Simulation summary

compound & theory & remark & result \\
\hline
TaB2 on SiGe(110) & r2SCAN with HSE06 band edges & this method failed its lab check & electron Schottky barrier 0.56 eV; hole Schottky barrier 0.47 eV \\
Ru$_3$In gate on a-SiO$_2$ & r2SCAN & a learned potential made the glass & effective workfunction Φ$_{eff}$ 4.188 eV; workfunction of the detached gate metal 4.287 eV; unrelaxed W$_{ad}$ 0.341 J m⁻² \\